Ba2Br2HgOS [Cm, #8]
functional: DFT-r2SCAN
hole mass (harmonic mean over directions): 2.142 m_e
highest zone-centre vibration of the computed cell: 539.7 cm⁻¹

AuCuZr2 [I4/mmm, #139]
functional: DFT-r2SCAN
formation energy: -0.29 eV per atom

ordered YGa1.5Al1.5 [Pmmm, #47]
functional: DFT-HSE06
volume: 19.1 Å³ per atom

ordered Cd0.8Hg0.2Te [Imm2, #44]
functional: vdW-DF3-opt2
remark: doubtful: it includes the strain energy of another functional's geometry
formation energy: -0.31 eV per atom